orthorhombic SiS2 (space group Ibam), Pb substituting for Si, 6.25% Pb by rev-vdW-DF2 => computed widest gap near the Fermi level 1.501 eV, computed gap between filled and empty levels 1.501 eV
Y3Pd2Sn3 (space group P-62m, No. 189), (10-10)-oriented surface, 6.5 Å slab by DFT-HSE06 (remark: doubtful) => density of states within about 0.2 eV of the Fermi level 0.652 states/eV per atom